Simulation summary

| formula | system | theory | result |
|---|---|---|---|
| subsurface interstitial H under the Al-terminated Al3Ti(110) surface | 1.4 H atoms/nm², most stable site 2.15 to 5 Å deep | rev-vdW-DF2 | height of H above the clean surface's top atoms -3.81 Å; distance from H to the nearest Ti 1.79 Å; distance from H to the nearest Al 1.92 Å; Bader charge of H -1.08 e |
| adsorbed H atom on the Mo(100) surface | the most weakly bound atom of an adsorbed layer of 10.1 H atoms/nm² (8 per cell), with the others left on the surface, most stable site | rev-vdW-DF2 | height of H above the clean surface's top atoms 1.10 Å; distance from H to the nearest Mo 1.88 Å; distance from H to the nearest other H of the layer 2.37 Å; Bader charge of H -0.40 e |